According to r2SCAN, AlY₃N(100) surface [Pm-3m, No. 221] (YAl-terminated, with Y₂N beneath) has a vacuum work function of 2.97 eV. According to r²SCAN+U, rhombohedral FeLaO₃(10-11) surface (terminated by a half-occupied layer of LaO, with O beneath) has a position of filled surface states above the valence band edge of 0.13 eV and an average surface stress (fxx + fyy)/2 (positive in tension) of 0.3 N/m. At the r²SCAN with HSE06 band edges level, Mg on Ga's site in wolframite-type GaTaO4 [P2/c] shows a (0/−) charge transition level above the VBM of 0.92 eV and a (0/−) charge transition level below the CBM of 4.22 eV. According to DD-RSH-CAM, Al on Sn's site in Cu4CdZnSn2S8 [P-42m] (site 1c at 0 0 0.5) has a (0/−) charge transition level above the VBM of 0.06 eV and a (0/−) charge transition level below the CBM of 1.47 eV. At the r²SCAN+U level, VSrF₅(010) surface [P2₁/c, No. 14] (terminated by a half-occupied layer of F, with F beneath, from the bulk band edges) shows an electron affinity (EA) of 4.28 eV. According to r2SCAN, an oxygen atom occupying an arsenic lattice site adjacent to an oxygen atom occupying an arsenic lattice site in AlAs has a minimum computed energy of the pair at 5.68 Å relative to the pair at its shortest separation (total charge +2) of 0.24 eV. At the r²SCAN+rVV10 with HSE06 band edges level, an aluminum atom occupying a zinc lattice site in ZnCd₂MgTe₄ [I-4, No. 82] shows a (+/0) charge transition level above the VBM of 2.12 eV and a (+/0) charge transition level below the CBM of 0.02 eV. According to r²SCAN+rVV10, BiMnBaF(100) surface [P4/nmm, No. 129] (BiMnBaF-terminated, with BiMnBaF beneath) has a surface energy σ of 0.81 J/m^2.